Computed values

An Ag_Mg center in rock-salt magnesium oxide (charge 0, spin 1/2, about D4h symmetry, nucleus: O with 5 Mg at 1.99 to 2.12 Å and 1 Ag at 2.26 Å, 2.26 Å from the atom with the most spin, mean of 4 alike) was studied in HSE06, where its p-orbital spin population in the atom's PAW sphere equals 0.037 electrons.
An Ir_Ga center in wurtzite gallium nitride (charge 0, spin 1, about Cs symmetry, nucleus: N with 3 Ga at 1.92 to 1.93 Å and 1 Ir at 2.13 Å, 2.13 Å from the atom with the most spin) was studied in HSE06, where its p-orbital spin population in the atom's PAW sphere equals 0.116 electrons.
C_N-O_N in c-boron nitride (charge +1, spin 1/2, about C1 symmetry, nucleus: N with 4 B at 1.56 to 1.59 Å, 2.5 Å from the atom with the most spin) was studied in HSE06, where its p-orbital spin population in the atom's PAW sphere equals 0.050 electrons.
Within HSE06, vanadium (V, which isn't a vacancy) on Ti's site in tetragonal SrTiO3 [I4/mcm] (charge -1, spin 1, about C1 symmetry, nucleus: O with 1 Ti at 1.92 Å, 1 V at 1.97 Å and 3 Sr at 2.66 to 2.84 Å, 1.97 Å from the atom with the most spin) (remark: some of the distortion may be the host's own) is found to have a p-orbital spin population in the atom's PAW sphere of -0.010 electrons.
Within HSE06, In on Hf's site next to Sc on Hf's site in monoclinic HfO2 [P21/c] (charge -1, spin 1/2, about C1 symmetry, nucleus: O with 2 Hf at 2.05 to 2.07 Å and 1 Sc at 2.15 Å, 2.4 Å from the atom with the most spin) (remark: a lower, rearranged state exists) is found to have a p-orbital spin population in the atom's PAW sphere of 0.183 electrons.
A Sc_Si center in sinoite (disilicon dinitride oxide) (charge 0, spin 1/2, about C1 symmetry, nucleus: O with 2 Si at 1.61 to 1.64 Å, 2.64 Å from the atom with the most spin) was studied in HSE06, where its p-orbital spin population in the atom's PAW sphere equals 0.022 electrons.
Ca on Ga's site in beta-Ga2O3 [C2/m] (charge +1, spin 1, on the Ga site with 6 O at a mean 2.00 Å, about C1 symmetry, nucleus: O with 3 Ga at 1.84 to 1.98 Å, 2.73 Å from the atom with the most spin) was studied in HSE06, where its p-orbital spin population in the atom's PAW sphere equals 0.081 electrons.
Ga_Al-Hᵢ in alpha-aluminum oxide [R3̄c] (charge 0, spin 1/2, about C3 symmetry, nucleus: O with 4 Al at 1.87 to 1.99 Å and 1 H at 2.02 Å, 2.02 Å from the atom with the most spin, mean of 3 alike) was studied in HSE06 (remark: this charge is never the stable one), where its p-orbital spin population in the atom's PAW sphere equals 0.041 electrons.
A Hg_Si center in β-silicon nitride (charge -1, spin 1/2, about Cs symmetry, nucleus: N with 2 Si at 1.68 to 1.69 Å and 1 Hg at 2.16 Å, with the most spin) was studied in HSE06, where its p-orbital spin population in the atom's PAW sphere equals 0.333 electrons.
Si_Hf-Hᵢ in hafnium silicate [I4₁/amd] (charge +2, spin 1/2, about C1 symmetry, nucleus: O with 1 Si at 1.67 Å and 1 Hf at 2.15 Å, with the most spin) was studied in HSE06, where its p-orbital spin population in the atom's PAW sphere equals 0.615 electrons.
Be_Al-Ca_Al in wurtzite aluminum nitride (charge -1, spin 1/2, about C1 symmetry, nucleus: N with 1 Be at 1.79 Å, 2 Al at 1.90 to 1.92 Å and 1 Ca at 2.21 Å, with the most spin) was studied in HSE06, where its p-orbital spin population in the atom's PAW sphere equals 0.494 electrons.
Within HSE06, Ga on Zr's site in monoclinic ZrO2 [P21/c] (charge +2, spin 3/2, about C1 symmetry, nucleus: O with 3 Zr at 2.09 to 2.17 Å and 1 O at 2.30 Å, 5.15 Å from the atom with the most spin) (remark: a lower, rearranged state exists) is found to have a p-orbital spin population in the atom's PAW sphere of 0.258 electrons.
Within HSE06, a Cr_Ti center in rutile titanium dioxide [P4₂/mnm] (charge 0, spin 1, about C2 symmetry, nucleus: O with 2 Ti at 1.90 to 1.91 Å and 1 Cr at 2.08 Å, 2.08 Å from the atom with the most spin) is found to have a p-orbital spin population in the atom's PAW sphere of -0.011 electrons.
Within HSE06, an As_Ge center in rutile germania (charge 0, spin 1/2, about D2h symmetry, nucleus: O with 2 Ge at 1.87 to 1.91 Å and 1 As at 1.93 Å, 1.93 Å from the atom with the most spin, mean of 4 alike) (remark: this charge is never the stable one) is found to have a p-orbital spin population in the atom's PAW sphere of 0.076 electrons.
Within HSE06, Pb on Si's site in alpha-quartz SiO2 [P3221] (charge -1, spin 1/2, about C1 symmetry, nucleus: O with 1 Si at 1.59 Å and 1 Pb at 2.18 Å, 2.18 Å from the atom with the most spin) is found to have a p-orbital spin population in the atom's PAW sphere of 0.214 electrons.
V_O-V_Y in cubic yttria [Ia3̄] (charge 0, spin 1/2, on the Y site with 6 O at a mean 2.28 Å, about C1 symmetry, nucleus: O with 3 Y at 2.18 to 2.21 Å, 3.18 Å from the atom with the most spin) was studied in HSE06 (remark: this charge is never the stable one), where its p-orbital spin population in the atom's PAW sphere equals 0.023 electrons.
In on Sn's site next to Sb on Sn's site in rutile SnO2 [P42/mnm] (charge +1, spin 1/2, about Cs symmetry, nucleus: O with 2 Sn at 2.15 to 2.17 Å and 1 In at 2.28 Å, with the most spin) was studied in HSE06, where its p-orbital spin population in the atom's PAW sphere equals 0.711 electrons.
Within HSE06, a Sc_Hf center in ordered Hf₀.₅Zr₀.₅O₂ [Pc] (polar orthorhombic phase, Hf and Zr in alternate (001) planes, charge +1, spin 1, about C1 symmetry, nucleus: O with 1 Hf at 2.03 Å, 1 Sc at 2.14 Å and 1 Zr at 2.15 Å, 2.65 Å from the atom with the most spin) (remark: a lower, rearranged state exists) is found to have a p-orbital spin population in the atom's PAW sphere of 0.065 electrons.
Cu_Zn-S_O in wurtzite zinc oxide [P6₃mc] (charge +1, spin 1, about Cs symmetry, nucleus: O with 4 Zn at 1.95 to 1.98 Å, 5.39 Å from the atom with the most spin) was studied in HSE06, where its p-orbital spin population in the atom's PAW sphere equals 0.016 electrons.